## PtCo4Fe (#191), (10-10) face, 6.9 Å thick film
EAM (force field) results
E_surf: 2.29 J m⁻²